Computed values

crystal	space group	method	remark	energy of mixing from Al2Cu and In2Cu in the I4/mcm structure [meV/atom]
CuInAl	Ima2, no. 46	r2SCAN+D3(BJ)	doubtful: it includes the strain energy of another functional's geometry	79.09